DFT results

InAs (F-43m) with Hf on 3.12% of the In sites (5.6×10²⁰ cm⁻³), periodic array of neutral dopants, at the undoped r2SCAN+rVV10 lattice, no spin-orbit coupling by LAK on r2SCAN geometries (remark: not checked against measurements; dopant states pin the Fermi level, so the carrier count is an estimate) => magnetic moment per dopant 0.58 μB, magnetic moment on Hf 0.26 μB, magnetic moment on Hf's neighbors -0.03 μB
AlAs (F-43m) with Sn replacing 1.56% of the Al atoms (3.4×10²⁰ cm⁻³), periodic array of neutral dopants, at the undoped r2SCAN lattice, no spin-orbit coupling by LAK on r2SCAN geometries (remark: not checked against measurements; its carriers are neither clearly free nor bound) => magnetic moment per dopant 0.13 μB, magnetic moment on Sn 0.02 μB, magnetic moment on Sn's neighbors 0.03 μB
GaN:Ti (P63mc, [Ti] = 2.7×10²¹ cm⁻³, 6.25% of Ga sites), periodic array of neutral dopants, at the undoped r2SCAN lattice, site symmetry m, no spin-orbit coupling by LAK on r2SCAN geometries (remark: not checked against measurements; another form is close in energy, and other methods may prefer it; dopant states pin the Fermi level, so the carrier count is an estimate) => magnetic moment per dopant 0.95 μB, magnetic moment on Ti 0.79 μB, magnetic moment on Ti's neighbors -0.04 μB
P-4m2 phase of Si₃Ge with vanadium substituted for 2.08% of its silicon atoms (7.5×10²⁰ dopants per cm³), ordered alloy, periodic array of neutral dopants, site beside 2 Si and 2 Ge, at the undoped r2SCAN lattice, site symmetry mm2, no spin-orbit coupling by HSE06 on r2SCAN geometries (remark: not checked against measurements; another form is close in energy, and other methods may prefer it) => magnetic moment per dopant 1 μB, magnetic moment on V 1.58 μB, magnetic moment on V's neighbors -0.26 μB
cubic ZnS:In (F-43m) with In_Zn on 3.12% of Zn sites, 8.0×10²⁰ cm⁻³, periodic array of neutral dopants, at the undoped r2SCAN lattice, no spin-orbit coupling by DFT-r2SCAN (remark: not checked against measurements; its carriers are neither clearly free nor bound) => magnetic moment per dopant 0.94 μB, magnetic moment on In 0.31 μB, magnetic moment on In's neighbors 0.37 μB
2H-MoTe₂ (space group P63/mmc) with N replacing 2.08% of the Te atoms (5.4×10²⁰ cm⁻³), bulk layered crystal, periodic array of neutral dopants, at the undoped r2SCAN+rVV10 lattice, no spin-orbit coupling by r2SCAN on r2SCAN+rVV10 geometries (remark: not checked against measurements; its carriers are neither clearly free nor bound) => magnetic moment per dopant 0.67 μB, magnetic moment on N 0.08 μB, magnetic moment on N's neighbors -0.02 μB
ZnTe (F-43m) with In on 3.12% of the Zn sites (5.6×10²⁰ cm⁻³), periodic array of neutral dopants, at the undoped r2SCAN+rVV10 lattice, no spin-orbit coupling by TASK on r2SCAN geometries (remark: not checked against measurements) => magnetic moment per dopant 1 μB, magnetic moment on In 0.18 μB, magnetic moment on In's neighbors 0.42 μB
SiGe (F-43m) with Cd replacing 3.12% of the Ge atoms (7.3×10²⁰ cm⁻³), ordered alloy, periodic array of neutral dopants, at the undoped r2SCAN lattice, no spin-orbit coupling by LAK on r2SCAN geometries (remark: not checked against measurements; its carriers are neither clearly free nor bound) => magnetic moment per dopant 1.17 μB, magnetic moment on Cd 0.11 μB, magnetic moment on Cd's neighbors 0.22 μB
InGaZnO₄ (R3m) containing 3.1×10²¹ cm⁻³ of Pb_Ga defects (25% of Ga sites), crystal with Ga and Zn in separate layers, periodic array of neutral dopants, at the undoped r2SCAN lattice, no spin-orbit coupling by HSE06 on r2SCAN geometries (remark: not checked against measurements; unreliable, as the coarse k-mesh may polarize the carriers falsely; its carriers are neither clearly free nor bound) => magnetic moment per dopant 0.93 μB, magnetic moment on Pb 0.29 μB, magnetic moment on Pb's neighbors 0.52 μB
cubic ZnS:Ga (F-43m) with Ga_Zn on 3.12% of Zn sites, 8.0×10²⁰ cm⁻³, periodic array of neutral dopants, at the undoped r2SCAN lattice, no spin-orbit coupling by LAK on r2SCAN geometries (remark: not checked against measurements) => magnetic moment per dopant 1 μB, magnetic moment on Ga 0.34 μB, magnetic moment on Ga's neighbors 0.37 μB
AlAs (F-43m) with Ge replacing 3.12% of the Al atoms (6.8×10²⁰ cm⁻³), periodic array of neutral dopants, at the undoped r2SCAN lattice, no spin-orbit coupling by TASK on r2SCAN geometries (remark: not checked against measurements) => magnetic moment per dopant 0.97 μB, magnetic moment on Ge 0.21 μB, magnetic moment on Ge's neighbors 0.26 μB
InGaZnO4 (R3m) with W on 4% of the In sites (4.9×10²⁰ cm⁻³), crystal with Ga and Zn in separate layers, periodic array of neutral dopants, at the undoped r2SCAN lattice, site symmetry 3m, no spin-orbit coupling by DFT-r2SCAN (remark: not checked against measurements; dopant states pin the Fermi level, so the carrier count is an estimate) => magnetic moment per dopant 2.21 μB, magnetic moment on W 1.71 μB, magnetic moment on W's neighbors 0.01 μB